Computed values

Formula & Symmetry & Case & Method & Result \\
\hline
MgLaNi2Sb2 & P-3m1, #164 & using the MgLaNi2As2 cell parameters & TM & density of states within about 0.2 eV of the Fermi level 0.445 states/eV per atom \\
Hf2VTiN4 & Pmm2, #25 & - & r2SCAN meta-GGA & density of states within about 0.2 eV of the Fermi level 0.326 states/eV per atom; spin polarisation near the Fermi level -2.09 %; largest spin moment on one atom 1.830 μB \\